At the r2SCAN+D3(BJ) level, Ti₃SeTe₅ [P3m1, no. 156] shows an E_f of -0.91 eV/atom. In experiments on YPd (phase not stated), the formation enthalpy is -190 kJ/mol (298 K, high temperature calorimetry). According to AM05, YPd [Cmcm, no. 63] (remark: doubtful: it includes the strain energy of another functional's geometry) has an E_f of -0.86 eV/atom. According to r2SCAN+rVV10, FeGe₂F₆ [P1̄, no. 2] (remark: doubtful: it includes the strain energy of another functional's geometry) has an E_f of -2.27 eV/atom. At the DFT-PBEsol level, BaSrCuP₂ [Cmc2₁, no. 36] shows an E_f of -0.79 eV/atom. At the SevenNet-l3i5 (machine-learned potential) level, Cd₆Ni [R3̄, no. 148] shows an E_f of 0.03 eV/atom. At the rSCAN level, Sc₃BiTe₂ [Immm, no. 71] (remark: doubtful: it includes the strain energy of another functional's geometry) shows an E_f of -1.13 eV/atom. According to hybrid DFT (HSE06), Ag₄CuAl₃ [P2/m, no. 10] has an E_f of -0.04 eV/atom. According to DFT-PBEsol, Zr₄NbGa₃ [I4/mmm, no. 139] has an E_f of -0.46 eV/atom. According to DFT (r2SCAN), MgCo₂Sn [P4/mmm, no. 123] has an E_f of 0.13 eV/atom. At the DFT-PBEsol level, RhNi₆Ag [P4/mmm, no. 123] shows an E_f of 0.12 eV/atom. According to DFT-PBEsol, Ga₇P₅Sb₂ [R3m, no. 160] has an E_f of -0.25 eV/atom. At the rev-vdW-DF2 level, P₂Se₅ [C2/m, no. 12] shows an E_f of 0.01 eV/atom.